Calculated properties

At the r2SCAN on HSE06 geometries level, substitutional vanadium on the Al site in sapphire (aluminium oxide) (charge 0, spin 1, about C3 symmetry, nucleus: O with 4 Al at 1.85 to 1.97 Å, 3.89 Å from the atom with the most spin, mean of 3 alike) shows an e²qQ/h for ¹⁷O of 2.22 MHz and a N↑ − N↓ in the atom's Voronoi cell of 0.000 electrons.

At the r2SCAN on HSE06 geometries level, substitutional Si on the Hf site adjacent to substitutional Sr on the Hf site in monoclinic hafnium dioxide (charge -1, spin 1/2, about C1 symmetry, nucleus: O with 1 O at 2.08 Å and 3 Hf at 2.10 to 2.16 Å, with the most spin) (remark: this charge is never the stable one) shows an e²qQ/h for ¹⁷O of -6.50 MHz and a N↑ − N↓ in the atom's Voronoi cell of 0.487 electrons.